{"formula": "lanthanum telluride (LaTe2)", "sg": "Pma2", "case": "at the r2SCAN equilibrium geometry, lattice constants ordered b < a < c", "xc": "HSE06 hybrid DFT", "remark": "without dispersion, so weakly bound layers or chains may lie too far apart; its Fermi surface is small, so slight doping could change this greatly", "ballistic conductance per area (across the (111) plane) [×10¹⁵ S/m²]": 0.00763}
{"formula": "Hf-Pd-Ga compound HfPdGa", "sg": "P-62c", "case": "r2SCAN-optimized geometry", "xc": "r2SCAN meta-GGA", "ballistic conductance per area (across the (0001) plane) [×10¹⁵ S/m²]": 0.311, "ballistic conductance per area (across the (10-10) plane) [×10¹⁵ S/m²]": 0.0976, "ballistic conductance per area (across the (11-20) plane) [×10¹⁵ S/m²]": 0.101, "ballistic conductance per area (across the (10-11) plane) [×10¹⁵ S/m²]": 0.221}
{"formula": "L21 Ni2ScAl", "xc": "LAK", "remark": "not checked against measurements", "ballistic conductance per area (across the (001) plane) [×10¹⁵ S/m²]": 0.692, "ballistic conductance per area (across the (110) plane) [×10¹⁵ S/m²]": 0.829, "ballistic conductance per area (across the (111) plane) [×10¹⁵ S/m²]": 0.916, "ballistic conductance per area (mean over all planes) [×10¹⁵ S/m²]": 0.828}
{"formula": "BaPtCd2", "sg": "Cmcm", "case": "r2SCAN structure, axes a < c < b", "xc": "r2SCAN + SOC", "ballistic conductance per area (across the (111) plane) [×10¹⁵ S/m²]": 0.408}
{"formula": "LaCuPb", "sg": "P63/mmc", "case": "r2SCAN structure", "xc": "r2SCAN meta-GGA", "ballistic conductance per area (across the (0001) plane) [×10¹⁵ S/m²]": 0.0757, "ballistic conductance per area (across the (10-10) plane) [×10¹⁵ S/m²]": 0.127, "ballistic conductance per area (across the (11-20) plane) [×10¹⁵ S/m²]": 0.130, "ballistic conductance per area (across the (10-11) plane) [×10¹⁵ S/m²]": 0.122}
{"formula": "LuGa3", "sg": "Pm-3m", "xc": "LAK", "remark": "not checked against measurements", "ballistic conductance per area (across the (001) plane) [×10¹⁵ S/m²]": 0.813, "ballistic conductance per area (across the (110) plane) [×10¹⁵ S/m²]": 0.814, "ballistic conductance per area (across the (111) plane) [×10¹⁵ S/m²]": 0.797, "ballistic conductance per area (mean over all planes) [×10¹⁵ S/m²]": 0.813}
{"formula": "Zr-Ga compound ZrGa2", "sg": "Cmmm", "case": "structure optimized with r2SCAN, axes chosen so that b > c > a", "xc": "HSE06 hybrid DFT", "ballistic conductance per area (across the (001) plane) [×10¹⁵ S/m²]": 0.310, "ballistic conductance per area (across the (100) plane) [×10¹⁵ S/m²]": 0.465, "ballistic conductance per area (across the (010) plane) [×10¹⁵ S/m²]": 0.416, "ballistic conductance per area (across the (110) plane) [×10¹⁵ S/m²]": 0.466, "ballistic conductance per area (across the (101) plane) [×10¹⁵ S/m²]": 0.420, "ballistic conductance per area (across the (011) plane) [×10¹⁵ S/m²]": 0.325}
{"formula": "full-Heusler Ni2TiSn", "case": "r2SCAN-optimized geometry", "xc": "HSE06 hybrid DFT", "remark": "the lattice has imaginary phonons at 295 K in one or more functionals", "ballistic conductance per area (across the (001) plane) [×10¹⁵ S/m²]": 0.501, "ballistic conductance per area (across the (110) plane) [×10¹⁵ S/m²]": 0.520, "ballistic conductance per area (across the (111) plane) [×10¹⁵ S/m²]": 0.538}
{"formula": "scandium rhenium carbide (Sc5Re2C7)", "sg": "Cmmm", "case": "geometry optimized at the r²SCAN level, axis convention c < a < b", "xc": "r2SCAN meta-GGA", "ballistic conductance per area (across the (111) plane) [×10¹⁵ S/m²]": 0.291}
{"formula": "TiPtSi", "sg": "Pnma", "case": "r2SCAN structure, axes b < a < c", "xc": "DFT (PBEsol)", "ballistic conductance per area (across the (001) plane) [×10¹⁵ S/m²]": 0.0934, "ballistic conductance per area (across the (100) plane) [×10¹⁵ S/m²]": 0.0754, "ballistic conductance per area (across the (010) plane) [×10¹⁵ S/m²]": 0.102, "ballistic conductance per area (across the (110) plane) [×10¹⁵ S/m²]": 0.0978, "ballistic conductance per area (across the (101) plane) [×10¹⁵ S/m²]": 0.0818, "ballistic conductance per area (across the (011) plane) [×10¹⁵ S/m²]": 0.101}
{"formula": "OsSi", "sg": "Pm-3m", "xc": "DFT (PBEsol)", "remark": "not checked against measurements", "ballistic conductance per area (across the (001) plane) [×10¹⁵ S/m²]": 0.454, "ballistic conductance per area (across the (110) plane) [×10¹⁵ S/m²]": 0.484, "ballistic conductance per area (across the (111) plane) [×10¹⁵ S/m²]": 0.499, "ballistic conductance per area (mean over all planes) [×10¹⁵ S/m²]": 0.481}
{"formula": "palladium zinc phosphide (Pd5ZnP)", "sg": "P4/mmm", "case": "r2SCAN-optimized geometry", "xc": "r2SCAN meta-GGA", "ballistic conductance per area (across the (001) plane) [×10¹⁵ S/m²]": 0.548, "ballistic conductance per area (across the (100) plane) [×10¹⁵ S/m²]": 0.418, "ballistic conductance per area (across the (110) plane) [×10¹⁵ S/m²]": 0.459, "ballistic conductance per area (across the (101) plane) [×10¹⁵ S/m²]": 0.484, "ballistic conductance per area (across the (111) plane) [×10¹⁵ S/m²]": 0.485}